Compound & Case & Functional & Remark & Shortest Ru-Cu distance [Å] & Bader charge of the Ru solute [e] & Expansion normal to the boundary, relative to the clean one [Å] \\
\hline
Ru at the Σ11 (113)[1-10] STGB in fcc Cu & substitutional at Cu site, 4.72 solute atoms/nm² & r²SCAN & the solute's site lies off the boundary plane & 2.53 & -0.22 & 0.03 \\